## aqueous species AlBr(H₂O)₅²⁺, octahedral, singlet
ωB97M-V/SMD//B3LYP-D4 with no outer waters results
Wiberg bond order from Al to Br: 0.73
lowest Wiberg bond order from Al to water: 0.35
highest Wiberg bond order from Al to water: 0.37